{"formula": "β-Si₃N₄ (0001) surface", "sg": "P6₃/m, No. 176", "case": "film thickness 7.3 Å", "xc": "r2SCAN", "conduction band minimum below the vacuum level [eV]": 3.8, "experiment": "Si3N4 (amorphous): electron affinity 2.1 eV"}
{"formula": "S4 Sn1 Ti1", "sg": "P2/m, No. 10", "case": "2D form, 1-layer slab", "xc": "LDA", "N(E) within ~0.2 eV of EF [states/eV per atom]": 0.166}
{"formula": "Ag3 Li1", "sg": "I4/mmm, No. 139", "xc": "LDA", "a-axis lattice constant [angstrom]": 3.933, "unit-cell edge length c [angstrom]": 7.930, "mass density [g/cm3]": 8.949, "average nearest-neighbor distance [angstrom]": 2.781, "shortest nearest-neighbor distance [angstrom]": 2.781}
{"formula": "Ge1 Se2 Sn1", "sg": "Pmc2₁, No. 26", "case": "2D form, 1-layer slab", "xc": "rVV10", "enthalpy of formation [eV/atom]": -0.2}